compound; symmetry; functional; ratio of the heavier carrier's mean mass to the lighter one's
WZn3N4; I-42m; derived from a calculation of effective masses (r2SCAN on LDA's structure, without spin-orbit coupling); 1.64
Sr2ZnO2Br2; I4/mmm; r2SCAN+rVV10; 1.89
Sc2Sr3O5Te; P4/mmm; r2SCAN+rVV10; 1.35
Ga2Mg2Se2S3; P-3m1; r2SCAN+rVV10; 11.21
CaKIBr2; Cmcm; r2SCAN+rVV10; 1.45